formula; symmetry; system; theory; remark; result
CaF2-type PtAl2(110) with a single adsorbed F atom per supercell; -; 148 Å² surface cell; PBEsol + spin-orbit coupling + Boltzmann transport; the same calculation in r2SCAN missed its lab check on pure metals; "surface diffuseness 1 − p (0 = fully specular) 0.434; ⟨Δρ·d⟩ per surface, average over current directions, thick film 6.70 μΩ cm nm; (ρ_film − ρ0)·t/2 for a thick film with two identical surfaces, j ∥ [1-10] 5.65 μΩ cm nm; (ρ_film − ρ0)·t/2 for a thick film with two identical surfaces, j ∥ [001] 7.75 μΩ cm nm; diffuse scattering cross-section per defect, σ_diff 13.5 Å²; increase in ρt over the clean surface, normalized to 1 defect per nm² 2.08 μΩ cm nm"
non-crystalline Si3N4 with areal densities of 4.3 F and 4.3 NH per square nanometre; -; reaction Ru(tmm)(CO)3 → Ru(tmm)(CO)2* + CO (Ru(tmm)(CO)3 = tricarbonyl(trimethylenemethane)ruthenium), 1.16 nm² cell, gas at 10 Pa; transition-state theory on ωB97M-V//r2SCAN+rVV10; "not checked against measurements; its edge-sharing tetrahedra may be unusually reactive; one patch of a glass that a learned potential made; the slab has a lower form; with estimated vibrations"; "Arrhenius activation energy of the gaseous product's desorption step, 250 °C 0.14 eV; 250 °C desorption rate constant of the gaseous product, as log10(k/s⁻¹) 11.9"
parallel bilayer of boron phosphide on MoS2 in AbA Ca stacking; -; sites lettered from the bottom, anions in capitals, strained to a common lattice; optB86b-vdW; not checked against measurements; "electrostatic potential offset between vacuum plateaus (top minus bottom) 218.1 mV; interlayer breathing mode of rigid layers 53.6 cm^-1"
TiN(111), with a full layer of NH in the places of the next N; -; "C atom (in C3H9Si; bonded to 3 H and Si; one of 3 alike) of the adsorbed product of the step N-H* + SiMe3(NMe2) → N-SiMe3* + HNMe2, coverage 1.08 per nm²"; PBEsol ΔSCF on r2SCAN+rVV10 geometries; "not checked against measurements; an idealized termination; the product may have lower forms; the hole is probably overscreened in this small cell"; C 1s core-level shift vs. C bound to 3 H and Si in gas-phase DMATMS after adding the work function of the adsorbate-free surface -2.25 eV
the gas-phase ion-pair formation e⁻ + GaMe(tBu) → Ga(tBu)⁺ + CH3⁻ + e⁻; -; -; B2GP-PLYP-D3(BJ)//ωB97X-D3(BJ); not checked against measurements; thermodynamic threshold (T = 0 K) 8.25 eV
the reaction Al(CH3)2Cl* → Al(CH3)2* + Cl* on Al/Sc-terminated Al3Sc(111); -; -; rev-vdW-DF2; this method puts whole depositions too far uphill; reaction energy E_rxn, non-interacting separate adsorbates -0.16 eV
Sr–Os pair (neutral atoms, isolated); -; lowest electronic state found, classical scattering by the repulsive part of the potential, Os striking Sr at rest, by laboratory energy; scalar-relativistic r2SCAN; not checked against measurements; "−(1/N)(dE/dx)_n at E = 317 eV 667 eV Å²; −(1/N)(dE/dx)_n at E = 951 eV 1330 eV Å²; −(1/N)(dE/dx)_n at E = 3171 eV 2580 eV Å²; −(1/N)(dE/dx)_n at E = 9513 eV 4280 eV Å²"
O-vacancy defect near the interface of an amorphous Al2O3 film on amorphous InGaZn4O7; -; 2.1 Å into the amorphous Al2O3 from interface 2, total charge +2, reaction: H in the O vacancy + H on a nearby anion → the vacancy + H2; r2SCAN + transition-state theory with a kT/h prefactor; "one path at one site in one model; not checked against measurements"; "log10 kf (kf in s⁻¹, ZPE-corrected) at 125 °C -3.4; log10 kf (kf in s⁻¹, ZPE-corrected) at 400 °C 3.5"
outward diffusion of C at the Ir(111) surface; -; 1.7 C atoms/nm², from its most stable site up to 2.15 Å deep to that on the surface; rev-vdW-DF2 + harmonic transition-state theory; -; "log₁₀(k/s⁻¹) at 200 °C 8.6; log₁₀(k/s⁻¹) at 300 °C 9.3; log₁₀(k/s⁻¹) at 400 °C 9.9"
Hf0.5Zr0.5O2 (polar orthorhombic Pca2₁) doped with In on 18.8% of the cation sublattice and charge-balanced by vacancies on 4.69% of O sites; -; stress-free, one quasi-random Hf13Zr13In6O61 cell, single domain, axis 1 the long one and 3 along the polarization as counted from fluorite; PBEsol; "not checked against measurements; the polar phase is strongly distorted; a more distorted form of the stress-free polar phase is lower"; "piezo coefficient d33 -0.6 pm/V; piezo coefficient d31 0.1 pm/V; piezo coefficient d32 -2.0 pm/V; piezo coefficient d15 -0.5 pm/V; piezo coefficient d24 11.0 pm/V; clamped-film piezoelectric coefficient d33,f along c -1.38 pm/V"
initially bare GaN(10-10), after replacing 1.0 N per nm² by 3 Cl each; -; 0.99 nm² cell; r2SCAN+rVV10; from a provisional projection; "mean ICOHP per Cl–Ga bond, added Cl with 1 Ga neighbours -7.24 eV; mean chlorine–gallium bond order (ICOBI) for added chlorine bound to 1 Ga 0.92"
bare monoclinic HfO2(-111); -; one impact of a neutral 50 eV Ar atom, incident along the normal, on a line that passes 0.83 Å from O 1.0 Å below the top and 1.46 Å from Hf 1.5 Å below the top, slab at 0 K; PBEsol on r2SCAN geometries; "not checked against measurements; one trajectory, not a mean"; energy of the relaxed post-impact slab and all outgoing species at rest, relative to the initial slab plus the isolated projectile 0.96 eV
SiO2 on Si(001); -; Si dangling bond (backed by three Si, a model of the Pb1 centre) near the interface, 0.6 Å into the Si from interface 2, total charge 0, reaction: Si• + H2 → Si-H + H; r²SCAN; "one path at one site in one model; the same calculation in HSE06 missed its lab check"; "IS energy referenced to the separated reactants, neutral dangling bond and gas-phase H2 0.09 eV; transition-state energy relative to the isolated neutral dangling bond and gas-phase H2 1.12 eV; energy of the separated products relative to the separated reactants 1.17 eV"
gas-phase reaction Ti(C6H6)2 → Ti(C6H6) + C6H6; -; -; a collision-limit estimate on ωB97M-V//PBE0-D3(BJ) with Lindemann falloff; "not checked against measurements; unsure, as CCSD(T) disagrees; a ground state's spin is unsure; the products need a change of spin"; decadic logarithm of the maximum rate coefficient in s⁻¹ at 300 °C in 100 Pa of N2 -5.3
alpha-quartz silicon dioxide; P3221, #154; Zr–H defect pair (Zr_Si–H_i), charge 0, spin 1/2, about C1 symmetry, nucleus: O with 2 Si at 1.61 to 1.62 Å, 3.36 Å from the atom with the most spin; PBEsol on HSE06 geometries; this charge is never the stable one; "¹⁷O Fermi contact term -20.5 MHz; anisotropic part b of the ¹⁷O hyperfine interaction (A∥ = a_iso + 2b) -1.09 MHz; ¹⁷O quadrupole coupling constant -5.11 MHz; atomic spin population (Voronoi partitioning) 0.036 electrons"
gaseous RuEt(CO)2; -; name: dicarbonyl(ethyl)ruthenium; ωB97M-V without VV10//ωB97X-D3(BJ); not checked against measurements; isotropic static electronic polarizability 13.9 Å3
amorphous Al2O3 with 7.2 OH/nm²; -; "reaction C2H5O* + H2 → C2H6O + H* at a full inhibitor layer of iodoethane (bound by EtI + H* → C2H5* + HI; 4.5 per nm²), 1.11 nm² cell"; optB88-vdW//r2SCAN+rVV10; "r2SCAN+rVV10 missed its lab check on layers' densities and losses; a lower path may exist; one patch of a glass that a learned potential made; the slab has a lower form"; "activation barrier from the adsorbed state 1.76 eV; ΔE‡ relative to the separated reactants 1.59 eV"
Ba-doped SrZrO3 perovskite (6 Ba replacing Sr per 8 f.u.); -; one quasi-random cell, stress-free, space group P21/m, pseudocubic axes a ≤ b ≤ c; LDA; the same calculation in r2SCAN+rVV10 missed its lab check; "soft TO mode frequency for E ∥ a 76 cm^-1; soft phonon frequency for polarization along b 118 cm^-1; wavenumber of the soft transverse optical phonon polarised along c 118 cm^-1; proportion of the ionic dielectric response along a arising from the soft phonon 0.14; ratio of the soft-mode dielectric strength to the ionic permittivity along b 0.31; relative weight of the soft mode in the phonon part of the permittivity (E ∥ c) 0.11"
gas-phase reaction NiI2 + SiH4 → NiHI + SiH3I; -; -; CCSD(T)//PBE0-D3(BJ); "not checked against measurements; the program warned about an electronic state; a large T1 diagnostic"; enthalpy of reaction at 298 K 78.9 kJ mol⁻¹
gaseous IrCp(NMe3)⁻; -; doublet, rearranged, anion of: (cyclopentadienyl)(trimethylamine)iridium; ωB97X-D3(BJ); -; ZPE 5.567 eV
Ti(OiPr)4 adsorbed on bare W(110); -; coverage 0.67 per nm², intact; r2SCAN+rVV10; -; "q_ads (Bader, net) -0.77 e; work function change upon adsorption -1.38 eV"
amorphous In-Ga-Zn oxide (In:Ga:Zn = 10:1:1); -; "In atom (bonded to 6 O; 3.80 Å from the defect) at interstitial H (charge -1; as H on metal; nearest metals In at 1.8 Å, In at 1.9 Å, Ga at 3.1 Å, Ga at 3.3 Å and In at 3.3 Å)"; HSE06 on r2SCAN geometries; "such values missed their lab check, which had only other elements; a learned potential made the glass; usually not the lowest form at this charge; includes a lasting rearrangement of the glass"; ¹¹⁵In NMR quadrupolar coupling parameter C_Q 376 MHz
adsorbed Mo(CH3)F5 on Mo(321); -; -; rev-vdW-DF2; some starts fell apart, so it may be short-lived; "total net Bader charge summed over the adsorbate atoms -1.82 e; ΔΦ (after minus before adsorption) at one adsorbate per 1.11 nm² 0.74 eV; highest unscaled harmonic adsorbate frequency ω_max 2999 cm^-1"
amorphous InGaZnO4 with 6.9 OH per nm²; -; "reaction [C6H6N]* + HfCl4 → Cl* + [C6H6N]HfCl3 at a full inhibitor layer of aniline (bound by aniline + OH* → C6H6N* + H2O; 4.3 per nm²), less one molecule per cell,, 1.16 nm² cell"; optB88-vdW//r2SCAN+rVV10; "not checked against measurements; from a constrained structure, not a true saddle; one patch of a glass that a learned potential made; the slab has a lower form"; "ΔE‡ relative to the separated reactants -0.38 eV; activation barrier from the adsorbed state 0.94 eV"
gas-phase dissociative ionization e⁻ + LaMe → La⁺ + CH3 + 2 e⁻; -; -; CCSD(T)//ωB97X-D3(BJ); "not checked against measurements; an atom's spin-orbit lowering may be too small"; thermodynamic threshold (T = 0 K) 8.33 eV
an isolated pair of neutral Li and Tc atoms; -; lowest electronic state found; scalar-relativistic r2SCAN; -; "E(next) − E(lowest) for the electron configurations found at R = 0.35 Å 0.61 eV; E(next) − E(lowest) for the electron configurations found at R = 0.4 Å 0.05 eV; E(next) − E(lowest) for the electron configurations found at R = 0.45 Å 0.40 eV; E(next) − E(lowest) for the electron configurations found at R = 0.5 Å 0.80 eV; E(next) − E(lowest) for the electron configurations found at R = 0.6 Å 0.97 eV; E(next) − E(lowest) for the electron configurations found at R = 0.7 Å 0.95 eV"
one H2 molecule on free-standing monolayer 1H-WS2 with one S vacancy in the upper face; -; -; r2SCAN+rVV10; "r2SCAN+rVV10 missed its lab check on the few such cases measured; the molecule can also react with the sheet"; adsorption energy (in its physisorption well on the upper side, negative if bound) -0.069 eV
O2 on OH/H-terminated Ge(100)-(2×1), one of each per dimer, with the OH groups all on one side of the dimer row; -; coverage 0.78 per nm², intact; r2SCAN+rVV10; "at best metastable, as a reacted form is lower in r2SCAN+rVV10; a bond of the surface opens"; "shortest O-Ge bond length between adsorbate and surface 1.82 Å; largest O-O bond length change, adsorbed minus free molecule 0.274 Å"
L12 YPd3; Pm-3m, #221; r2SCAN structure; r2SCAN + spin-orbit coupling; -; average Fermi velocity 7.42 ×10⁵ m/s
interstitial H in amorphous In-Ga-Zn oxide (In:Ga:Zn = 1:2:1); -; 171-atom sample no. 8, Fermi level at the conduction band minimum, against ½H2; HSE06 (relaxed in HSE06); "a learned potential made the glass; the activation energy is too high, to judge by measurements"; formation energy of the most stable site plus percolation barrier for migration, charge +1 0.63 eV
an O vacancy in amorphous In2O3; -; 180-atom sample no. 7, Fermi level at the conduction band minimum, against ½O2; DD-PBE0; "a learned potential made the glass; not checked against measurements"; "formation energy of the energetically most favourable site, charge +2 1.63 eV; formation energy of the energetically most favourable site, charge 0 1.87 eV"
O-precovered Ru(0001) (0.25 ML, hcp sites, 2×2); -; "C atom (in C9H9O3Ru; bonded to O and Ru) of the adsorbed product of the step Ru(dmbd)(CO)3 → C9H9O3Ru* + H* (Ru(dmbd)(CO)3 dissociates at a C-H bond of one of the diene's methyls; dmbd = 2,3-dimethylbutadiene), coverage 0.99 per nm²"; r2SCAN ΔSCF on r2SCAN+rVV10 geometries; "not checked against measurements; the product may have lower forms"; "C 1s core-level shift (work function of the adsorbate-free surface added) with respect to C bound to O and Ru in gaseous Ru(dmbd)(CO)3 -1.04 eV; initial-state part of the C 1s shift (relative to C bonded to O and Ru in gaseous Ru(dmbd)(CO)3, after adding the adsorbate-free surface's work function) 1.30 eV; final-state (screening) part of the C 1s shift (relative to C bonded to O and Ru in gaseous Ru(dmbd)(CO)3, after adding the adsorbate-free surface's work function) -2.34 eV"